Calculated properties

HSE06+D3 predicts that GaClF2 in C2/m has a net magnetic moment μ of 0.0 μB/atom.
r²SCAN predicts that Ba6Zn2Ta3WO18 in I4/mmm has a ΔE_f of -3.0 eV per atom.
r²SCAN gives Mg2HfTiPd4Cd2 in C2/m a net magnetic moment μ of 0.0 μB/atom.
r2SCAN+D4 gives HfTe in P4/nmm a ΔE_f of -0.8 eV per atom.
r²SCAN gives Ir in Fm-3m a weighted surface energy of the Wulff shape of 2.48 J m-2, a flatness of the minimum-surface-energy crystal shape of 1, a Wulff shape elongation of 1, a particle sphericity from the Wulff construction of 0.91 and a formation energy of a 5 nm nanoparticle of 0.372 eV per atom.
r²SCAN predicts that the (0001) surface of CoIr4 in P63/mmc (slab: large) has a r2SCAN E_ad(H2O) of -0.49 eV.
r²SCAN gives RbHfAsS in R3m (elements: metals) a formation energy E_f of the most favorable swap defect between two different elements of 4.53 eV.
r²SCAN gives the (011) surface of TlCuMg17Cd5S24 in P1 (remark: may be polar) a specific surface energy of 0.6 J m-2.